compound & system & method & remark & BE(Ru 3d5/2) relative to the Fermi edge with single-line experimental calibration [eV] & binding energy offset of the ruthenium 3d5/2 photoemission peak from the substrate's own peak [eV] \\
\hline
Ru(0001), with a quarter layer of O in hcp hollows (2×2) & surface Ru atom (bonded to O and 9 Ru, and to Br of the adsorbate; 1.2 Å below the adsorbate-free surface's top heavy atom; one of 3 alike) beside intact adsorbed HfBr4, coverage 0.99 per nm² & RPBE ΔSCF on r2SCAN+rVV10 geometries & its lab check passed, but had no case like this; partly dissociated, with a bond stretched by over 18%; a bond of the surface opens & 280.07 & 0.07 \\